Computed values

Compound  Case  Method  Remark  Cu 2p3/2 relative binding energy (substrate line set to zero) [eV]
clean Cu2O(111)  surface Cu atom (bonded to O, and to C of the adsorbate; 0.6 Å below the adsorbate-free surface's top heavy atom) beside reacted Hf(MeCp)2Me(OMe) (split into C13H17HfO (on O) and CH3 (on Cu)), coverage 0.81 per nm²  PBEsol ΔSCF on r²SCAN+rVV10 geometries  its lab check passed, but had no case like this; another termination may be more stable; the surface is metastable, as it has a lower form; includes a rearrangement of the slab; other products may be lower; less sure for a transition metal in a compound  0.06